We ran r²SCAN with HSE06 band edges on a native oxygen interstitial (Oᵢ) in gamma-yttrium pyrosilicate and found that its unpaired-spin count for q = +2 is 2, its unpaired-spin count for q = +1 is 1, its unpaired-spin count for q = 0 is 0.00 and its unpaired-spin count for q = -2 is 0.00.

We ran r²SCAN with HSE06 band edges on In vacancy in CaIn2S4 (Cccm) and found that its unpaired-spin count for q = +3 is 0.00, its unpaired-spin count for q = +2 is 1, its unpaired-spin count for q = +1 is 0.00, its unpaired-spin count for q = -1 is 0.00, its unpaired-spin count for q = -2 is 1 and its unpaired-spin count for q = -3 is 0.00.

We ran r²SCAN+rVV10 with HSE06 band edges on a hydrogen interstitial (Hᵢ) in In₂Se₂S (I4₁md, no. 109) and found that its unpaired-spin count for q = +1 is 0.00, its unpaired-spin count for q = 0 is 1 and its unpaired-spin count for q = -1 is 0.00.

When Mg on Al's site in monoclinic GaAlO3 (C2/m) is calculated with r²SCAN with HSE06 band edges (remark: further charges may be stable), the unpaired-spin count for q = 0 is 1 and the unpaired-spin count for q = -1 is 0.00.

When a hydrogen interstitial (Hᵢ) in KTP-type rubidium titanyl phosphate is calculated with r²SCAN with HSE06 band edges, the unpaired-spin count for q = +1 is 0.00 and the unpaired-spin count for q = 0 is 1.

We ran r²SCAN+rVV10 with HSE06 band edges on V on Ca's site in Ca4Bi2O (I4/mmm) (site 4c at 0 0.5 0) and found that its unpaired-spin count for q = 0 is 3.

We ran r²SCAN with HSE06 band edges on a native oxygen interstitial (Oᵢ) in copper gold gallium oxide (CuAuGa₂O₄) (P6̄m2, no. 187) (remark: further charges may be stable) and found that its unpaired-spin count for q = 0 is 2.

We ran r²SCAN with HSE06 band edges on a rhodium vacancy (V_Rh) in sodium rhodium zirconium oxide (NaRhZrO₄) (Imma, no. 74) (remark: further charges may be stable) and found that its unpaired-spin count for q = -2 is 1 and its unpaired-spin count for q = -3 is 0.00.

When a hydrogen interstitial (Hᵢ) in CoBO₃ (R3̄c, no. 167) is calculated with r²SCAN with HSE06 band edges, the unpaired-spin count for q = +1 is 0.00 and the unpaired-spin count for q = 0 is 1.

When substitutional cobalt on the tantalum site (Co_Ta) in M-yttrium tantalate is calculated with r²SCAN with HSE06 band edges, the unpaired-spin count for q = +3 is 5, the unpaired-spin count for q = +1 is 3, the unpaired-spin count for q = 0 is 4, the unpaired-spin count for q = -1 is 5, the unpaired-spin count for q = -2 is 4 and the unpaired-spin count for q = -3 is 3.

We ran r²SCAN with HSE06 band edges on a phosphorus vacancy (V_P) in chalcopyrite In₀.₅Ga₀.₅P and found that its unpaired-spin count for q = +1 is 0.00, its unpaired-spin count for q = 0 is 1, its unpaired-spin count for q = -1 is 0.00 and its unpaired-spin count for q = -2 is 1.

When a sulfur vacancy (V_S) in SiS₂ (silicon disulfide) (P2₁/c, no. 14) (4e Wyckoff site, (x, y, z) = (0.25, 0.14, 0.49)) is calculated with r²SCAN+rVV10 with HSE06 band edges, the unpaired-spin count for q = +2 is 0.00, the unpaired-spin count for q = 0 is 0.00 and the unpaired-spin count for q = -1 is 1.